Computed values

Na2CoGeO4 (No. 7) was studied in r²SCAN+U, with HSE06's ε∞, where its highest vibration at Γ, with the longitudinal shift equals 796 cm⁻¹. Within r²SCAN+U, with PBEsol+U's ε∞, SrNd3Ni2O8 (No. 38) is found to have a highest vibration at Γ, with the longitudinal shift of 738 cm⁻¹. manganese titanate-I was studied in r²SCAN+U, with HSE06's ε∞, where its highest vibration at Γ, with the longitudinal shift equals 763 cm⁻¹ and its largest principal refractive index equals 2.31. SrLaFeSnO6 (No. 4) was studied in r²SCAN+U, with HSE06's ε∞, where its highest vibration at Γ, with the longitudinal shift equals 709 cm⁻¹. Within r²SCAN+U, with HSE06's ε∞, Fe3CrV4O16 (No. 5) is found to have a highest vibration at Γ, with the longitudinal shift of 1050 cm⁻¹. CaNi(CO3)2 (No. 148) was studied in r²SCAN+U, with HSE06's ε∞, where its highest vibration at Γ, with the longitudinal shift equals 1574 cm⁻¹. Within r²SCAN, with HSE06's ε∞, Ba2LaRuO6 (No. 12) is found to have a highest vibration at Γ, with the longitudinal shift of 741 cm⁻¹ and a static birefringence of 0.407. Within r²SCAN+U, with HSE06's ε∞, NbV2O6 (P1) is found to have a highest vibration at Γ, with the longitudinal shift of 910 cm⁻¹ and a largest principal refractive index of 2.38. MnVSbO6 (Pbcn) was studied in r²SCAN+U, with HSE06's ε∞, where its highest vibration at Γ, with the longitudinal shift equals 877 cm⁻¹ and its largest principal refractive index equals 2.29. sodium ozonide (NaO3) (No. 44) was studied in r²SCAN, with HSE06's ε∞, where its highest vibration at Γ, with the longitudinal shift equals 1101 cm⁻¹. Within r²SCAN+U, with HSE06's ε∞, Fe2O2(TeO3) (No. 14) is found to have a highest vibration at Γ, with the longitudinal shift of 789 cm⁻¹ and a largest principal refractive index of 2.29. copper metavanadate (CuV2O6) (No. 2) was studied in r²SCAN, with HSE06's ε∞, where its highest vibration at Γ, with the longitudinal shift equals 1017 cm⁻¹ and its largest principal refractive index equals 2.18. Within r²SCAN+U, with HSE06's ε∞, rhodonite (manganese metasilicate) is found to have a highest vibration at Γ, with the longitudinal shift of 1152 cm⁻¹ and a polar coupling factor 1/ε∞ − 1/ε0 of 0.223. Within r²SCAN, with HSE06's ε∞, Gd3YO6 (No. 206) is found to have a highest vibration at Γ, with the longitudinal shift of 600 cm⁻¹. ZnFeRhO4 (No. 74) was studied in r²SCAN+U, with HSE06's ε∞, where its highest vibration at Γ, with the longitudinal shift equals 653 cm⁻¹ and its largest principal refractive index equals 2.34. Within r²SCAN+U, with HSE06's ε∞, ilmenite-type nickel titanate is found to have a highest vibration at Γ, with the longitudinal shift of 788 cm⁻¹.